Compound  Symmetry  Case  Theory  Remark  Result
copper germanide  I4/mmm  (100) slab, 7.3 Å film  r²SCAN+SOC  -  mean density of states in a window of roughly ±0.2 eV centred on EF 0.328 states/eV per atom
NiPdPt₂Fe₂  Cm  (010) slab, 7.6 Å film  hybrid DFT (HSE06)  -  mean density of states in a window of roughly ±0.2 eV centred on EF 0.281 states/eV per atom; spin polarization near EF -26.55 %; highest spin moment of any atom 3.604 Bohr magnetons
Pt₂Rh₅  I4/mmm  -  r²SCAN+SOC  -  mean density of states in a window of roughly ±0.2 eV centred on EF 1.384 states/eV per atom
CuPd₂  I4/mmm  (001) slab, 11.0 Å film  DFT (r2SCAN)  doubtful  mean density of states in a window of roughly ±0.2 eV centred on EF 1.111 states/eV per atom
Ti₂Ge  I4/mcm  (101) slab, 7.8 Å film  DFT-PBEsol  -  mean density of states in a window of roughly ±0.2 eV centred on EF 0.972 states/eV per atom
TcRb₂Cl₂I₄  C2/m  (110) slab, 12.2 Å film  DFT (LDA)  -  mean density of states in a window of roughly ±0.2 eV centred on EF 1.427 states/eV per atom
Ca3InGa  -  (001) film, about 8 Å thick ({110} on the underlying tetragonal axes), with Ba for the outermost Ca  DFT-PBEsol  -  mean density of states in a window of roughly ±0.2 eV centred on EF 0.803 states/eV per atom
ReWO₆  Amm2  nanosheet, 1 layer  r²SCAN+rVV10  -  mean density of states in a window of roughly ±0.2 eV centred on EF 0.298 states/eV per atom
SrCaAu2Zn2  P-3m1  (11-20) surface, 11.3 Å film  DFT (LDA)  -  mean density of states in a window of roughly ±0.2 eV centred on EF 0.522 states/eV per atom
BaIrAs2  Cmcm  (100) surface, 11.5 Å film  r²SCAN+D3(BJ)-ATM+SOC  -  mean density of states in a window of roughly ±0.2 eV centred on EF 0.434 states/eV per atom
Ru2Co  P-6m2  (11-20) surface, 4.0 Å film  hybrid DFT (HSE06)  -  mean density of states in a window of roughly ±0.2 eV centred on EF 0.392 states/eV per atom; spin polarization near EF 21.16 %; highest spin moment of any atom 2.232 Bohr magnetons
CrB-type scandium monosilicide  -  -  hybrid DFT (HSE06)  -  mean density of states in a window of roughly ±0.2 eV centred on EF 0.398 states/eV per atom; mean Fermi velocity ⟨vF⟩ 5.650 10⁵ m/s
Ni7Si3  C2/m  (100) surface, 11.9 Å film  DFT (r2SCAN)  -  mean density of states in a window of roughly ±0.2 eV centred on EF 0.454 states/eV per atom
TiRuPtAl  P4mm  (110) surface, 8.9 Å film  DFT-PBEsol  -  mean density of states in a window of roughly ±0.2 eV centred on EF 0.341 states/eV per atom
Al₂NiRh  Fm3̄m  -  HSE03+SOC  -  mean density of states in a window of roughly ±0.2 eV centred on EF 0.489 states/eV per atom; mean Fermi velocity ⟨vF⟩ 6.045 10⁵ m/s
VMoW₂O₈  Cmmm  (010) slab, 3.4 Å film  DFT-PBEsol  -  mean density of states in a window of roughly ±0.2 eV centred on EF 0.582 states/eV per atom; highest spin moment of any atom 1.459 Bohr magnetons